Calculated properties

Within r2SCAN+rVV10, K$_{3}$Cr$_{3}$TaSe$_{8}$ (R$\bar{3}$m, rhombohedral) is found to have a Bader volume averaged over K sites of 21.1 Å^3, a Bader volume averaged over Cr sites of 10.9 Å^3, a Bader volume averaged over Ta sites of 14.1 Å^3 and a Bader volume averaged over Se sites of 31.8 Å^3. Within r2SCAN+rVV10, Ac$_{4}$N$_{2}$Te$_{2}$S (C2/m, monoclinic) is found to have a m*$_{DOS}$ (electrons) of 1.7 m_e, an effective density of states in the conduction band at 300 K of 5.7e+19 per cm³, a spacing of the two lowest CBs of 1.25 eV, a hole eff. mass of 0.70 m_e, a m*$_{DOS}$,h of 1.1 m_e and an effective valence band density of states (300 K) of 3e+19 per cm³. Within r2SCAN+rVV10 shifted to the HSE06 gap, CsZr$_{6}$CI$_{14}$ (Cmce, orthorhombic) is found to have an a-axis refractive index at 589 nm of 2.74, an index of refraction for b-polarized light (589 nm) of 2.61 and a refractive index n$_{c}$ at 589 nm of 2.33. The Mössbauer signal from 121Sb nuclei in TlAg$_{2}$SbCl$_{6}$ (R$\bar{3}$, rhombohedral) was studied in r2SCAN+rVV10, where its chemical isomer shift of antimony with respect to InSb equals -10.46 mm/s, its antimony nuclear quadrupole coupling e²Qq equals 0.01 mm/s, its EFG V$_{zz}$ (Sb) equals -0.013 ×10²¹ V/m² and its asymmetry parameter η of the Sb EFG tensor equals 0.00. Cs$_{3}$CaMg$_{2}$Br$_{9}$ (P$\bar{3}$m1, trigonal) was studied in r2SCAN+rVV10, where its m*$_{DOS}$ (electrons) equals 0.34 m_e, its effective density of states in the conduction band at 300 K equals 5.1e+18 per cm³, its spacing of the two lowest CBs equals 1.13 eV, its hole eff. mass equals 1.6 m_e, its m*$_{DOS}$,h equals 6.2 m_e and its effective valence band density of states (300 K) equals 3.9e+20 per cm³. Within r²SCAN, Ca6N3H2Br (P-3m1) is found to have a closest Ca–N contact distance of 2.42 Å, a closest Ca–H contact distance of 2.66 Å and a closest Ca–Br contact distance of 3.06 Å. ZnAl2Se4 (I-4) was studied in r²SCAN, where its bulk modulus B equals 45 GPa. When it is measured, the bulk modulus is 43.7 GPa (defect chalcopyrite, second-order Birch-Murnaghan fit, high-pressure X-ray diffraction). Within r²SCAN, BaYPd$_{2}$Al$_{4}$ (Amm2, orthorhombic) is found to have a bare plasma frequency ω$_{pl}$ of 3.58 eV, a √⟨v_F²⟩ of 4.33 ×10⁵ m/s, an interconnect figure of merit ρλ of 18.3 ×10⁻¹⁶ Ω m², a smallest intraband plasma frequency of 2.99 eV, a largest principal plasma frequency of 4.20 eV and a ρ × λ (best axis) of 13.6 ×10⁻¹⁶ Ω m². NdCrAsO (P4/nmm, tetragonal) was studied in r²SCAN, where its average partial charge on neodymium by Bader partitioning equals 2.06 e, its average partial charge on chromium by Bader partitioning equals 0.73 e, its average partial charge on arsenic by Bader partitioning equals -1.41 e and its average partial charge on oxygen by Bader partitioning equals -1.38 e. Within r²SCAN, CuAuAl (I4mm, tetragonal) is found to have a reflectivity (450 nm) of 54 %, a reflectivity (550 nm) of 59 %, a reflectivity (633 nm) of 69 % and a reflectivity (650 nm) of 69 %. Within r2SCAN+U+rVV10, RbTlMn$_{2}$Br$_{8}$ (P$\bar{3}$, trigonal) is found to have a closest Mn–Br contact distance of 2.43 Å, a closest Tl–Br contact distance of 2.77 Å and a closest Rb–Br contact distance of 3.85 Å. Within r2SCAN+rVV10, (C6H12N10)Cl2 (P-1) is found to have an average electron effective mass of 1.90 m_e. Within r²SCAN, Ba$_{2}$NF (Fd$\bar{3}$m, cubic) is found to have a Bader volume averaged over Ba sites of 27.0 Å^3, a Bader volume averaged over N sites of 20.7 Å^3 and a Bader volume averaged over F sites of 16.8 Å^3. Within r2SCAN+rVV10, Ba2NiZrS5 (Cmc21) is found to have a closest Ni–S contact distance of 2.25 Å, a closest Zr–S contact distance of 2.48 Å and a closest Ba–S contact distance of 3.03 Å. Mn$_{3}$Fe$_{2}$ (P4$_{1}$32, cubic) was studied in r²SCAN, where its formation energy equals 0.1 eV/atom. Within r²SCAN, Pb5ZnGa6S15 (Ama2) is found to have a m*$_{DOS}$ (electrons) of 2.2 m_e, an effective density of states in the conduction band at 300 K of 8.4e+19 per cm³, a spacing of the two lowest CBs of 0.00 eV, a hole eff. mass of 2.4 m_e, a m*$_{DOS}$,h of 4.7 m_e and an effective valence band density of states (300 K) of 2.5e+20 per cm³. The Mössbauer signal from 119Sn nuclei in Ca$_{3}$NiSn$_{3}$ (C2/m, monoclinic) was studied in r²SCAN, where its mean isomer shift δ with respect to CaSnO$_{3}$ or SnO$_{2}$ equals 1.93 mm/s. Within r²SCAN, La3Pd3Pt (Imm2) is found to have an ε$_{2}$ at 3 eV excluding the intraband (Drude) term of 14 and an ε$_{2}$ at 5 eV excluding the intraband (Drude) term of 7.6. Within r²SCAN, Sr$_{3}$Au$_{3}$Sn$_{2}$ (Cmcm, orthorhombic) is found to have a Bader volume averaged over Sr sites of 20.8 Å^3, a Bader volume averaged over Au sites of 33.7 Å^3 and a Bader volume averaged over Sn sites of 29.1 Å^3. V$_{12}$AlSn$_{3}$ (Pmmm, orthorhombic) was studied in r²SCAN, where its elastic tensor component C$_{11}$ equals 239 GPa, its elastic tensor component C$_{12}$ equals 62.8 GPa, its elastic tensor component C$_{13}$ equals 57.1 GPa, its elastic tensor component C$_{22}$ equals 230 GPa, its elastic tensor component C$_{23}$ equals 56.1 GPa and its elastic tensor component C$_{33}$ equals 228 GPa. Cu$_{6}$Au$_{2}$Zn$_{3}$ (P$\bar{1}$, triclinic) was studied in r²SCAN, where its bare plasma frequency ω$_{pl}$ equals 6.30 eV, its √⟨v_F²⟩ equals 8.00 ×10⁵ m/s, its interconnect figure of merit ρλ equals 10.6 ×10⁻¹⁶ Ω m², its smallest intraband plasma frequency equals 5.81 eV, its largest principal plasma frequency equals 6.74 eV and its ρ × λ (best axis) equals 9.59 ×10⁻¹⁶ Ω m². MoFe$_{6}$Al$_{5}$ (Cmmm, orthorhombic) was studied in r²SCAN, where its resistivity × MFP, worst axis equals 41.2 ×10⁻¹⁶ Ω m². C$_{2}$H$_{8}$Cl$_{5}$Hg$_{2}$N (P2$_{1}$/c, monoclinic) was studied in r2SCAN+rVV10, where its effective electron mass at 16° to the a* axis equals 0.60 m_e, its effective mass of electrons at an angle of 16° to the crystallographic c axis equals 0.82 m_e and its effective electron mass in the b direction equals 1.0 m_e. Within r²SCAN, CaBi$_{2}$O$_{4}$ (R3m, rhombohedral) is found to have an average electron effective mass of 0.65 m_e. Ag2MgP2S6 (C2/c) was studied in r2SCAN+rVV10, where its mean atomic volume equals 21 Å3/atom. AgCu$_{3}$O$_{2}$ (R$\bar{3}$m, rhombohedral) was studied in r2SCAN shifted to the HSE06 gap, where its calculated offset of the absorption onset above the band gap equals 0.03 eV, its photon energy at which the direct absorption coefficient reaches 10 μm⁻¹ equals 3.13 eV, its linear absorption coefficient (direct transitions, 589 nm) equals 2.7 per μm and its ideal solar conversion efficiency of a 0.5 micron thick PV cell without phonon-assisted absorption equals 22.3 %. filled skutterudite LaFe$_{4}$Sb$_{12}$ was studied in r²SCAN, where its mean atomic volume equals 23 Å3/atom. CaAu$_{3}$Sn$_{2}$ (C2/m, monoclinic) was studied in r²SCAN, where its Bader volume averaged over Ca sites equals 14.3 Å^3, its Bader volume averaged over Au sites equals 24.5 Å^3 and its Bader volume averaged over Sn sites equals 22.5 Å^3. Y$_{2}$Sb$_{2}$O (C2/m, monoclinic) was studied in r2SCAN+rVV10, where its occupation n_4d per Y atom equals 1.8, its mean energy of the filled yttrium 4d states measured from the Fermi level equals -3.73 eV, its occupation n_5s per Sb atom equals 1.6, its mean energy of the filled antimony 5s states measured from the Fermi level equals -9.49 eV, its occupation n_5p per Sb atom equals 3.6 and its mean energy of the filled antimony 5p states measured from the Fermi level equals -2.68 eV. Within r2SCAN+rVV10, LiMgBr$_{3}$ (C2/m, monoclinic) is found to have a m*$_{DOS}$ (electrons) of 0.33 m_e, an effective density of states in the conduction band at 300 K of 4.9e+18 per cm³, a spacing of the two lowest CBs of 1.09 eV, a hole eff. mass of 1.7 m_e, a m*$_{DOS}$,h of 5.1 m_e and an effective valence band density of states (300 K) of 2.9e+20 per cm³. Within r2SCAN shifted to the HSE06 gap, Li$_{3}$CaVN$_{3}$ (R$\bar{3}$, rhombohedral) is found to have a photon energy at which the direct absorption coefficient reaches 1 μm⁻¹ of 3.66 eV, a calculated offset of the absorption onset above the band gap of 0.02 eV, a photon energy at which the direct absorption coefficient reaches 10 μm⁻¹ of 3.71 eV, a linear absorption coefficient (direct transitions, 589 nm) of 0.00 per μm and an ideal solar conversion efficiency of a 0.5 micron thick PV cell without phonon-assisted absorption of 0.7 %. Within r²SCAN, TiRhP (P-62m) is found to have an occupation n_3d per Ti atom of 2.9, a mean energy of the filled titanium 3d states measured from the Fermi level of -2.36 eV, an occupation n_4d per Rh atom of 8.2, a mean energy of the filled rhodium 4d states measured from the Fermi level of -3.48 eV, an occupation n_3p per P atom of 3.7 and a mean energy of the filled phosphorus 3p states measured from the Fermi level of -5.13 eV.